Calculated properties

When a phosphorus-site vacancy (V_{P}) in zinc-blende GaP (charge +2, spin 1/2, about C3v symmetry, nucleus: P with 4 Ga at 2.35 to 2.37 Å, 5.77 Å from the atom with the most spin, mean of 6 alike) is calculated with HSE06 (remark: this charge is never the stable one; the isotropic part lacks core polarization), the isotropic ³¹P hyperfine coupling constant is 13.4 MHz and the dipolar ³¹P hyperfine coupling T (A∥ = A_iso + 2T) is 1.13 MHz.
We ran CCSD(T)//ωB97X-D3(BJ) on the gas-phase dissociative ionization e⁻ + Mo(NMe2) → Mo⁺ + NMe2 + 2 e⁻ (remark: not checked against measurements) and found that its thermodynamic energy threshold E_thr at 0 K is 9.32 eV.
We ran scalar-relativistic r2SCAN on an isolated neutral Ni–Sr atom pair (for the lowest-energy unrestricted determinant found) and found that its expectation value of S² at a separation of 0.6 Å is 2.06, its expectation value of S² at a separation of 0.7 Å is 0.00, its expectation value of S² at a separation of 0.8 Å is 0.00, its expectation value of S² at a separation of 0.9 Å is 0.00, its expectation value of S² at a separation of 1 Å is 0.00 and its expectation value of S² at a separation of 1.1 Å is 0.00.
When the gas-phase reaction SbMe3 + HF → SbMe2F + CH4 is calculated with transition-state theory on ωB97M(2)//PBE0-D3(BJ) (remark: not checked against measurements; the barrier from the reactants' complex may be much higher), the log10 of the effective first-order rate constant in s⁻¹ for 100 Pa of coreactant at 200 °C is -11.6, the log10 of the effective first-order rate constant in s⁻¹ for 100 Pa of coreactant at 300 °C is -9.0 and the log10 of the effective first-order rate constant in s⁻¹ for 100 Pa of coreactant at 400 °C is -7.2.
When the band of the symmetric C-H stretch of CH3 bonded to N (2 modes per cell) at the reacting site after the step O-Hf(C5H5)(NMe2)2* → O-HfH(C5H5)(NMe2)* + MeN=CH2 (earlier: HfCp(NMe2)3 binds at O-H and loses NMe2 as HNMe2) on alpha-cristobalite SiO2 (101) surface carrying 4.9 × 10¹⁴ single silanols/cm² (simulation cell of 1.6 nm²) is calculated with r2SCAN+rVV10 (remark: such values missed their lab check in r2SCAN+rVV10; the product may have lower forms), the minimum harmonic wavenumber among the band's modes is 2956 1/cm and the ν̃_harm of the band's highest-wavenumber component is 2961 1/cm.
When an O atom (in OH; bonded to H, and to Si of the surface; donating an H bond to O) of reacted EtCOOH (split into C3H5O (on Ni and Si) and OH (on Si)) on bare NiSi(010), in the setting Pnma, whose b is the shortest axis (coverage 0.89 per nm²) is calculated with r2SCAN ΔSCF on r2SCAN+rVV10 geometries (remark: not checked against measurements; the thin slab distorts; the surface is metastable, as it has a lower form; other products may be lower), the core-level O 1s binding-energy shift (relative to O bonded to H and C in gaseous EtCOOH, after adding the adsorbate-free surface's work function) is -4.04 eV, the initial-state part of the O 1s shift (relative to O bonded to H and C in gaseous EtCOOH, after adding the adsorbate-free surface's work function) is -0.97 eV and the final-state (screening) part of the O 1s shift (relative to O bonded to H and C in gaseous EtCOOH, after adding the adsorbate-free surface's work function) is -3.07 eV.
When zinc-blende Al0.67Sc0.33N doped with 6.25% Ca on the cation sublattice and compensated by 2.08% vacancies on the N sublattice (fully relaxed Al29Sc16Ca3N47 supercell, one special quasi-random structure) is calculated with r2SCAN (remark: not checked against measurements), the ΔE vs. wurtzite (B4) is 135.5 meV per formula unit.
We ran r2SCAN on the (401)[010] symmetrical tilt grain boundary in SnO2 with the rutile structure (remark: not checked against measurements; a lower structure may exist) and found that its grain boundary energy is 1.421 J m⁻² and its boundary excess volume V_xs per unit area is 0.21 Å.